Simulation summary

Q: What does r²SCAN+rVV10 give for a pseudomorphic Os overlayer on V(110) (3 monolayers) (remark: the slab's magnetism may be an artefact)?
A: The work function is 5.43 eV, the shortest distance from the first layer to substrate V is 2.56 Å, the Bader charge per atom of the first layer is -0.48 e, the magnitude of the top layer's Hirshfeld spin moment per atom is 0.00 μB and the top layer's d-band centre relative to the Fermi level is -2.02 eV.

Task: estimate the RPBE on r²SCAN+rVV10 geometries result for one indium atom on an unsupported, defect-free monolayer of 1H-MoSe2 (remark: the same calculation in r2SCAN+rVV10 missed its lab check).
Answer: binding energy (at its deepest site, against the free atom, positive if bound) 0.48 eV and energy relative to the free atom (at the transition state for passing through) 4.76 eV

Q: What does ωB97M-V//ωB97X-D3(BJ) give for bond cleavage in gaseous GeFBr2⁻ yielding GeFBr⁻ and a neutral Br atom (remark: not checked against measurements)?
A: The dissociation energy at 0 K is 3.85 eV.

Task: estimate the B3LYP-D4/C-PCM with no outer waters result for [Zr(O2)(OH)3(H2O)]− in water (roughly trigonal prismatic, singlet, ligand bound by 2 O; ligand, in any protonation state: peroxide).
Answer: highest harmonic wavenumber 3834 cm-1

Task: estimate the ωB97X-D3(BJ) result for the transition state for HfCl4 + Si(OSiH3)3 → HfCl3 + SiCl(OSiH3)3 in the gas phase (doublet path; second reactant: a molecular model of an E′ centre, which is a threefold Si with an unpaired electron; surface modeled: silica) (remark: another of the model's groups binds in the highest saddle, which may lie too low).
Answer: net spin population on the first reactant's atoms 0.55

Task: estimate the DFT (PBEsol) result for Al randomly substituted for Ca in Al2Ca [Fd-3m] (5.9 per 100 lattice sites, or 18% of the Ca sites).
Answer: root-mean-square displacement of the atoms from their lattice sites 0.09 Å and largest principal strain against the perfect crystal at equal volume (in any cell, uncertain by up to 2 points) 0.4 %

Q: What does hybrid DFT (HSE06) give for a Si dopant on an In site (Si_In) in indium gallium zinc oxide [R3m] (ordered model, charge +1) (remark: its small supercell probably lowers the symmetry)?
A: The distance from Si to O (the 2 nearest O) is 1.86 Å, the stretching force constant between Si and O (the 2 nearest O) is 1.4 eV/Å², the distance from Si to O (the 3rd to 5th nearest O) is 1.87 Å, the stretching force constant between Si and O (the 3rd to 5th nearest O) is 0.8 eV/Å², the distance from Si to O (the 6th nearest O) is 1.89 Å and the stretching force constant between Si and O (the 6th nearest O) is -0.4 eV/Å².

Q: What does DFT (r2SCAN) give for an extra Bi atom in fluorosilicate glass (SiOF) with 7% F (charge 0, mean over cells' lowest sites) (remark: this method missed its lab check; the glass is a bond-switching model)?
A: The distance from Bi to its nearest atom is 3.21 Å.

Q: What does scalar-relativistic r²SCAN give for an isolated neutral In–Hf atom pair (lowest electronic state found, spin-unrestricted)?
A: The net number of unpaired spins (0.9 Å apart) is 3, the net number of unpaired spins (1 Å apart) is 5, the net number of unpaired spins (1.1 Å apart) is 5, the net number of unpaired spins (1.2 Å apart) is 5, the net number of unpaired spins (1.3 Å apart) is 5 and the net number of unpaired spins (1.4 Å apart) is 5.

Task: estimate the PBEsol ΔSCF on r²SCAN+rVV10 geometries result for an Al atom (in C2H6Al; bonded to 2 C, and to 2 O of the surface) of reacted AlMe3 (split into C2H6Al (on O) and CH3 (on Si)) on dried amorphous SiO2, with strained, exposed Si and 1.4 free OH per nm² (coverage 0.69 per nm²) (remark: not checked against measurements; one small patch, and a learned potential made the glass; the surface is metastable, as it has a lower form; other products may be lower).
Answer: core-level Al 2p3/2 binding-energy shift (relative to Al bonded to 3 C in gaseous AlMe3) -0.39 eV

Q: What does HSE06 on r²SCAN geometries give for C_Ga at the perfect screw dislocation in gallium arsenide [F-43m] (Burgers vector 1/2⟨110⟩, line along ⟨110⟩, core structure: glide set, reconstructed with a double period, one defect per 16.0 Å of line) (remark: the same calculation in r2SCAN missed its lab check in Si)?
A: The binding energy to the dislocation (positive if they attract, Fermi level 0.17 eV above the valence band) is 1.08 eV and the binding energy to the dislocation (positive if they attract, Fermi level 1.16 eV above the valence band) is 1.96 eV.

Q: What does rev-vdW-DF2 give for NH2* on NH-precovered Rh(111), 6.0 NH nm⁻² (1.01 nm² cell) (remark: this method missed its lab check on clean surfaces)?
A: The formation energy (against NH3(g) and H2(g)) is -0.03 eV and the change in adsorption energy from the clean surface (positive if weaker) is 0.46 eV.

Task: estimate the ωB97M-V/SMD//B3LYP-D4 result for Si(SiH3)3-F + OH⁻ (Si-F cleavage in water, cluster model of halogen-etched Si) (no further explicit waters, etchant at 1 mol/L, associative path) (remark: this method missed its lab check; no saddle was found, so a constrained structure stands in for it; with so few waters the separated reactants lie too high, so the etchant seems too reactive).
Answer: Gibbs energy of the first transition state relative to the separated reactants (Si-O forms, 25 °C) 20.2 kJ/mol

Q: What does DFT (r2SCAN) give for an In atom (neighbours O at 2.08, 2.08, 2.18, 2.18 and 2.55 Å; nearest metal Zn at 3.18 Å; 4.01 Å from the defect) at an O vacancy (charge +1; the missing O was bonded to 3 In and 1 Ga; nearest metals In at 1.9 Å, In at 2.0 Å, Ga at 2.4 Å, In at 2.8 Å and Zn at 3.3 Å) in In-Ga-Zn oxide (amorphous, 2:1:1 metal atomic ratio) (remark: not checked against measurements; a learned potential made the glass; it may ionize in a larger cell; this method's Ga and In couplings were 30 to 70% too small in two measured radicals; the isotropic part lacks core polarization; this form is never the stable one in HSE06)?
A: The isotropic ¹¹⁵In hyperfine coupling is 101 MHz, the principal ¹¹⁵In hyperfine value (smallest in size) is 100 MHz, the principal ¹¹⁵In hyperfine value (middle in size) is 100 MHz and the principal ¹¹⁵In hyperfine value (largest in size) is 104 MHz.

Q: What does r²SCAN+rVV10 give for the rutile polymorph of TiO2 ((001) film strained 25% of the way to the lattice of RhO2, space group P42/mnm) (remark: not checked against measurements)?
A: The strain energy relative to the stress-free cell is 2.8 meV per formula unit, the mean in-plane stress (positive if tensile) is -2.5 GPa and the imposed biaxial strain (positive if tensile) is -0.61 %.

Task: estimate the scalar-relativistic r²SCAN result for an isolated neutral Cr–Hg atom pair (lowest electronic state found, spin-unrestricted).
Answer: expectation value of S² (1.3 Å apart) 12.01, expectation value of S² (1.4 Å apart) 12.02, expectation value of S² (1.5 Å apart) 12.02, expectation value of S² (1.6 Å apart) 12.01, expectation value of S² (1.8 Å apart) 12.01 and expectation value of S² (2 Å apart) 12.01